Computed values

With DFT-r2SCAN, we obtain for Sc4Co3Au [P4/mmm, no. 123] (remark: metallic, and in good metals electrons carry most of the heat) a ratio of bulk modulus to shear modulus of 1.73, a vl of 5.18 km/s, a transverse sound velocity of 2.96 km/s, an average sound speed v_avg of 3.29 km/s, a Debye temperature of 383 K and a minimal lattice thermal conductivity (k_min) of 0.95 W/(m·K).

Calculations on NiPdPtCu [I-4m2] with DFT-r2SCAN yield a formation energy per atom of -0.10 eV per atom.

With r²SCAN+rVV10 shifted to the HSE06 gap, we obtain for Na2HgZnBr6 [R32, no. 155] a static index of refraction (electronic only) of 1.84, an electronic dielectric constant of 3.40, a refractive index at 589 nm of 1.90, a double refraction at long wavelengths of 0.213, a birefringence at a wavelength of 589 nm of 0.251 and an Abbe number of 20.

With DFT-r2SCAN, we obtain for Ti3O3N2 [Cm, no. 8] a second-order elastic constant C11 of 327 GPa, a second-order elastic constant C12 of 159 GPa, a second-order elastic constant C13 of 79.8 GPa, a second-order elastic constant C22 of 362 GPa, a second-order elastic constant C23 of 152 GPa and a second-order elastic constant C33 of 329 GPa.

With r²SCAN+rVV10, we obtain for CsK2HgBr5 [Immm] an electron band mass of 0.62 m₀.

With r²SCAN+rVV10, we obtain for Eu4Sb2O [I4/mmm, no. 139] an electric field gradient (EFG) Vzz at antimony nuclei of -4.58 ×10²¹ V/m², an antimony electric field gradient (EFG) asymmetry parameter of 0.00, a magnitude of the Sb quadrupole coupling constant of 60.1 MHz, a highest nuclear quadrupole resonance frequency of antimony of 18.0 MHz, an electric field gradient (EFG) Vzz at oxygen nuclei of 3.93 ×10²¹ V/m² and an oxygen electric field gradient (EFG) asymmetry parameter of 0.00.

Calculations on Cs8Ni3O8 [C2/m, no. 12] with r²SCAN+U+rVV10 yield a separation of the two highest valence bands in the VBM spin channel of 0.03 eV.

With DFT-r2SCAN, we obtain for pyrite-type SiP2 a bulk elastic modulus of 120 GPa. When SiP2 (phase not stated) is measured, the bulk modulus is 128.4 GPa (298 K).

With r²SCAN+U, we obtain for Li3V2O4F2 [P21/m] a VBM offset between the two spin channels of 2.48 eV and an opposite-spin CBM relative to the overall CBM of 0.70 eV.

With r²SCAN shifted to the HSE06 gap, we obtain for BaMgHgF6 [Imma, no. 74] a static index of refraction (electronic only) of 1.57, an electronic dielectric constant of 2.48, a refractive index at 589 nm of 1.59, a double refraction at long wavelengths of 0.015, a birefringence at a wavelength of 589 nm of 0.016 and an Abbe number of 52.

With r²SCAN+rVV10 shifted to the HSE06 gap, we obtain for AuAsO4 [Cc, no. 9] a threshold energy for direct absorption of 1 per micrometer of 3.79 eV, a calculated absorption onset energy minus bandgap of 0.25 eV, a threshold energy for direct absorption of 10 per micrometer of 4.03 eV, an α_direct at λ = 589 nm of 0.00 per μm and a maximum theoretical PV efficiency for a 0.5-micrometer-thick absorber (direct absorption only) of 0.5 %.

Calculations on ThCr2Si2-type LaCo2P2 with DFT-r2SCAN yield an electric field gradient (EFG) Vzz at lanthanum nuclei of -2.70 ×10²¹ V/m², a lanthanum electric field gradient (EFG) asymmetry parameter of 0.00, a magnitude of the La quadrupole coupling constant of 13.5 MHz, a highest nuclear quadrupole resonance frequency of lanthanum of 2.89 MHz, an electric field gradient (EFG) Vzz at cobalt nuclei of -1.35 ×10²¹ V/m² and a cobalt electric field gradient (EFG) asymmetry parameter of 0.00.

With DFT-r2SCAN, we obtain for Rh2GaAs [P21/c, no. 14] a plasma frequency of 3.90 eV, an RMS Fermi velocity of 4.73 ×10⁵ m/s, a ρλ of 16.2 ×10⁻¹⁶ Ω m², a plasma frequency along the direction where it is lowest of 2.48 eV, a maximum Drude plasma frequency of 5.30 eV and a ρλ product along the best axis of 9.31 ×10⁻¹⁶ Ω m².

Calculations on V7Sn [I4/mmm] with DFT-r2SCAN yield a shear modulus G of 65.9 GPa, a Young's modulus of elasticity of 172 GPa, a Poisson ratio (ν) of 0.30, a density of 6.82 g/cm³, a K of 145 GPa and a universal anisotropy index (5G_V/GR + KV/KR − 6) of 0.03.

Calculations on Hf8Pd3Cu [P4/mmm, no. 123] with DFT-r2SCAN yield a hafnium 5d occupation number per atom of 3.0, a normalized first moment of the occupied Hf 5d projected density of states about EF of -1.82 eV, a palladium 4d occupation number per atom of 9.2, a normalized first moment of the occupied Pd 4d projected density of states about EF of -3.91 eV, a copper 3d occupation number per atom of 9.7 and a normalized first moment of the occupied Cu 3d projected density of states about EF of -3.37 eV.

Calculations on CuSnH2F8 [P-1, no. 2] with DFT-HSE06 yield a largest absolute integrated magnetization in any Cu atomic sphere of 0.83 μ_B.